First-principles data

At the r²SCAN level, CoNi5Ir [Cmcm] shows a net magnetization of 0.91 μ_B/atom.
At the r2SCAN+rVV10 level, Tl2Cd3Se4 [P42/nnm, No. 134] shows a net magnetization of 0.00 μ_B/atom.